First-principles data

OH-terminated amorphous HfO<sub>2</sub> (6.7 OH nm⁻²), C atom (in C12H33HfN4; bonded to 2 H, N and C; C-N 1.45 Å, C-C 1.52 Å; one of 3 alike) of reacted Hf(NEtMe)4 (turned into C12H33HfN4 (with H from the slab, on O)), coverage 0.42 × 10¹⁴ cm⁻² by r2SCAN+rVV10 (remark: one small patch, and a learned potential made the glass; other products may be lower) => shortest C-H bond distance 1.10 Å, length of the longest carbon–hydrogen bond 1.11 Å, height relative to the topmost heavy atom of the surface before adsorption 2.4 Å